CsCl-type RuSi in Pm-3m, Zn substituting for Ru, 1 in 16
functional: PBEsol
density of electronic states g(E) within roughly 0.4 eV on either side of the Fermi level: 0.226 states/eV per atom

orthorhombic Hg₂Zn₃Se₄Te in Imm2, no. 44, (010) surface plane, 8.4 Å film
functional: GAM
remark: doubtful: it includes the strain energy of another functional's geometry
surface formation energy: 0.15 J/m²

tetragonal MgLa₃Y₂ in P4/mmm, no. 123, (110) surface plane, 10.3 Å film
functional: r2SCAN
remark: doubtful: it includes the strain energy of another functional's geometry
surface formation energy: 0.85 J/m²

trigonal CoCu₂Al₃ in P3m1, no. 156, (112̄0) surface plane, 5.4 Å film
functional: r2SCAN
total magnetic moment per atom: 0.24 μB/atom

rhombohedral W₃Mo₃Al₂ in R32, no. 155, neutral antisite aluminum on the molybdenum sublattice, 32-atom cell
functional: HISS
density of electronic states g(E) within roughly 0.4 eV on either side of the Fermi level: 0.324 states/eV per atom

NaLi3H12Si8O24 in P1
functional: PBEsol
remark: doubtful: the cell isn't fully relaxed
bulk modulus B0: 38 GPa

tetragonal MnNiP in P4/nmm, no. 129, (100) surface plane, 8.4 Å film
functional: MS-B86bl
density of electronic states g(E) within roughly 0.2 eV on either side of the Fermi level: 0.554 states/eV per atom
spin polarisation near the Fermi level: -11.29 %
maximum local spin moment: 3.828 Bohr magnetons

trigonal SrRu₂O₆ in P3̄1m, no. 162, indium-for-ruthenium substitution, 16.7% In
functional: PBEsol
remark: doubtful: the moment doesn't fit the electron count, so bands are partly filled on this k-mesh
total spin moment per cell: 1.287 Bohr magnetons
maximum local spin moment: 0.712 Bohr magnetons

cubic Ba₂RuIrGa₆ in Fm3̄m, no. 225, tin-for-gallium substitution, 1 in 24
functional: HSE06
remark: doubtful: this method may have relaxed the cell to another structure than the given one
energy of substitution: 0.04 eV

orthorhombic SrV₃O₇ in Pmmn, no. 59, niobium-for-vanadium substitution (9-fold site), 1 in 12
functional: HSE06
calculated widest DOS gap near the Fermi level EF: 1.951 eV
calculated E_LUMO − E_HOMO: 1.951 eV
total spin moment per cell: 12 Bohr magnetons
maximum local spin moment: 0.799 Bohr magnetons

trigonal Fe₅Co in P3̄m1, no. 164
functional: TPSS
remark: doubtful: the cells may be in different spin or electronic states, so their differences needn't come from the stated change
density of electronic states g(E) within roughly 0.4 eV on either side of the Fermi level: 1.440 states/eV per atom

HfS₂Br₂, sheet
functional: LAK
E_vac − E_VBM: 6.43 eV

monoclinic Pb₂SO₄F₂ in C2/c, no. 15, (001) surface plane, 12.3 Å film
functional: r2SCAN
surface formation energy: 0.31 J/m²

tetragonal Cu₂InAlS₄ in I4̄2m, no. 121, zinc-for-copper substitution, 1 in 8
functional: r2SCAN
energy of substitution: 0.46 eV

trigonal Ti₆Bi₂N in P3̄m1, no. 164
functional: PBEsol
lowest ω_opt(Γ) (< 0 if imaginary): 78.10 cm-1

orthorhombic Pb₂Sn₂Se₃Te in Amm2, no. 38
functional: r²SCAN+rVV10
mass density: 7.368 g/cm3
average nearest-neighbour interatomic distance: 2.816 Å
lattice parameter a: 8.772 Å
b lattice parameter: 4.326 Å
c: 12.07 Å
mean nearest-neighbor distance dNN(Se): 2.733 Å

tetragonal BaRhB in P4/nmm, no. 129, (100) surface plane, 9.7 Å film
functional: HSE06
calculated energy band gap: 0.00 eV

Cd2SnSe4 in I-42m, Br substituting for Se, 1 in 20
functional: HSEsol
calculated widest DOS gap near the Fermi level EF: 0.893 eV
calculated E_LUMO − E_HOMO: 0.588 eV
total spin moment per cell: 1 Bohr magnetons
maximum local spin moment: 0.173 Bohr magnetons

monoclinic MgCd₂Zn₃Te₆ in Cm, no. 8, neutral cadmium vacancy (site 1 of 2), 36-atom cell
functional: r2SCAN
remark: doubtful: the moment doesn't fit the electron count, so bands are partly filled on this k-mesh
calculated widest DOS gap near the Fermi level EF: 1.402 eV
calculated E_LUMO − E_HOMO: 0.000 eV

tetragonal Ba₂CuO₄ in I4/mmm, no. 139, neutral hydrogen interstitial defect, 35-atom cell
functional: HSE06
remark: doubtful: the average over energy may be far from the value at the Fermi level itself, and can even change the other way
density of electronic states g(E) within roughly 0.4 eV on either side of the Fermi level: 0.115 states/eV per atom

cubic TiMnCoSn in F4̄3m, no. 216, molybdenum-for-manganese substitution, 1 in 8
functional: PBEsol
density of electronic states g(E) within roughly 0.4 eV on either side of the Fermi level: 0.930 states/eV per atom

La2AlSi in Pmc21
functional: rev-vdW-DF2
remark: doubtful: it includes the strain energy of another functional's geometry
E_f: -0.60 eV/atom

Gd2Ge2O7 in C2/m, N substituting for O (site 3 of 3), 1 in 21
functional: r2SCAN
energy of substitution: 5.01 eV

monoclinic CoGe₂ in C2/m, no. 12, (100) surface plane, 10.8 Å film
functional: LDA
work function Φ: 4.53 eV